ωB97M-V//ωB97X-D3(BJ) predicts that the gas-phase dissociation GaH(NMe2)2⁻ → Ga(NMe2)2 + H⁻ (remark: not checked against measurements; the ion is at best metastable) has a dissociation energy at 0 K of 2.70 eV.

r2SCAN+rVV10 gives a single copper adatom on W(110) whose surface layer is a quarter Bi (remark: not checked against measurements; the adatom is metastable, as it's lower once it enters or rearranges the surface; the added element's arrangement is assumed) a hopping diffusion barrier in the easiest direction of 0.862 eV.

DFT (LDA) predicts that tetragonal P42/nmc Hf0.5Zr0.5O2 co-doped with Ta on 6.25% of cation sites and N on 3.12% of anion sites (fully relaxed, single Hf15Zr15Ta2O62N2 SQS) (remark: the same calculation in r2SCAN+rVV10 missed its lab check) has an energy relative to the polar Pca21 phase of 44.3 meV per formula unit.

PBEsol on rescaled r2SCAN geometries predicts that the Ti-H pair (Ti on Al's site and interstitial H) in Al [Fm-3m] (108-site supercell, 4.32 Å apart, sharing 1 host neighbour, H beside 4 Al) (remark: not checked against measurements; takes r2SCAN's k-mesh correction, which is too large for this functional; may not be converged with the k-mesh) has a binding energy (positive if they attract) of -0.023 eV.

optB88-vdW//rev-vdW-DF2 predicts that Al(C2H5)I* → Al(C2H5)* + I* on the Al-terminated Al3Ta(110) surface (remark: the same calculation in rev-vdW-DF2 missed its lab check; the saddle has no imaginary mode on a rigid slab; the top lies below the separated reactants or products) has an activation barrier from the adsorbed reactant of 0.31 eV.

LDA on PBEsol geometries predicts that Os randomly substituted for Al in cubic OsAl [Pm-3m] (6.1 defects per 100 lattice sites, i.e. 12% of the Al sublattice) (remark: run without spin, though such a defect may be magnetic) has a density of states at the Fermi level of 0.71 states/(eV atom).

r2SCAN + T-matrix and Boltzmann transport predicts that the O interstitial in zinc-blende aluminum phosphide [F-43m] (charge q = 0, n_def = 1×10²⁰ cm⁻³) (remark: this method missed its lab check; may not be converged in the phonon mesh; rough, as an atom is too loosely held to be harmonic; its structure depends on the supercell's size) has a lattice thermal conductivity at 200 K of 83.5 W/(m K), a lattice thermal conductivity at 400 K of 46.2 W/(m K) and a lattice thermal conductivity at 600 K of 31.8 W/(m K).

RPBE on r2SCAN geometries predicts that Ti migration by the vacancy mechanism in Zr [P63/mmc] (on Zr's site, paired with a vacancy of Zr) (remark: not checked against measurements) has a migration barrier (within the (001) plane) of 0.84 eV, a upper bound on the migration barrier (in all three dimensions) of 0.88 eV, a top of the highest hop in which the guest moves (above the lowest guest-vacancy pair) of 0.84 eV and a solute-vacancy binding energy (positive if they attract) of 0.01 eV.

DFT (r2SCAN) predicts that P on O's site in alpha-Al2O3 [R-3c] (in its lowest form at each charge) (remark: the supercell may bias an open shell's anisotropy; not checked against measurements) has a slope of the formation energy with tensile biaxial strain in the (001) plane (charge 0) of -448 meV/%, a slope of the formation energy with tensile strain under uniaxial stress along [100] (charge 0, minimum over orientations) of -177 meV/% and a slope of the formation energy with tensile strain under uniaxial stress along [100] (charge 0, maximum over orientations) of -149 meV/%.

r2SCAN-D4//ωB97X-D3(BJ) gives the reactant complex (RC) of the oxidative addition Mo(CO)5(g) + CH3OH(g) → MoH(CH3O)(CO)5(g) (S = 0) (remark: not checked against measurements) an enthalpy at 298 K relative to the separated reactants of -92.0 kJ/mol.

DFT (PBEsol) predicts that the close-packed ledge of type A, with a fourfold microfacet, on (111)-oriented surfaces of CoSi2 (cobalt disilicide) (fluorite structure, unreconstructed, terrace ending in a whole Si-Co-Si layer, one layer high, from the vicinal (223) surface with terraces 15.2 Å wide, second lowest-energy edge termination in PBEsol at midway chemical potentials, whose least coordinated atom is Si with 5 neighbours, stoichiometric, mean over the Si atoms with 6 neighbours within 2.76 Å) has an outward displacement from the bulk site (normal to the vicinal surface) of -0.16 Å and a mean change in its bond lengths from the bulk of -2.2 %.

r2SCAN+rVV10 gives tBuCOOH adsorbed on bare Cu2O(111) (coverage 0.81 per nm², intact) a net Bader charge on the adsorbate of 0.02 e and a vacuum level shift on adsorption of -0.64 eV.

ωB97M-V/SMD//B3LYP-D4 predicts that the third activated complex formed as H3PO4 breaks the Si–N bond of Si(NHSiH3)2(NH2)-NHSiH3 (a cluster mimicking silicon nitride) in aqueous solution (3 further explicit waters, etchant at 1 mol/L, associative path; at this point: Si-N breaks) has a Si-N Wiberg bond order (bond to the leaving group) of 0.16, an intrinsic atomic orbital charge on the central Si of 1.79 e and an intrinsic atomic orbital charge on the leaving N of -0.99 e.

harmonic transition-state theory on RPBE//rev-vdW-DF2 predicts that the reaction MoCl5* + Si* → MoCl4* + SiCl* on Mo(321) (remark: the barrier may be far too high, as the path may not begin at the reactant's lowest pose; only an estimate, as no saddle converged) has a log10 of the forward rate constant in s⁻¹ (200 °C, per site at unit coverages) of -8.5, a log10 of the forward rate constant in s⁻¹ (300 °C, per site at unit coverages) of -4.6, a log10 of the forward rate constant in s⁻¹ (400 °C, per site at unit coverages) of -1.9 and a log10 of the backward rate constant in s⁻¹ (300 °C, per site at unit coverages) of -6.2.

harmonic transition-state theory on r2SCAN+rVV10//rev-vdW-DF2 predicts that *CH3NH2 → *CH2NH2 + *H on the Al/Ir-terminated IrAl(110) facet (remark: the same calculation in rev-vdW-DF2 missed its lab check on barriers) has a log10 of the forward rate constant in s⁻¹ (200 °C) of 4.6, a log10 of the forward rate constant in s⁻¹ (300 °C) of 5.9, a log10 of the forward rate constant in s⁻¹ (400 °C) of 6.9, a log10 of the backward rate constant in s⁻¹ (300 °C, per site at unit coverages) of 3.1 and a log10 of the reaction probability per collision from the gas (300 °C) of -0.4.

DFT (r2SCAN) predicts that hydrogen trapped by the tantalum vacancy in hexagonal TaB2 (tantalum diboride) [P6/mmm] (hydrogen with 1 B in its first coordination shell) (remark: the real crystal is probably full of vacancies, unlike this ideal one; rough, from a coarse k-mesh) has a relaxation volume of -3.0 Å³.